Calculated properties

1. Ba3CaTe4 (Cmmm, orthorhombic): PBEsol+D3(BJ)-ATM volume 38 Å³ per atom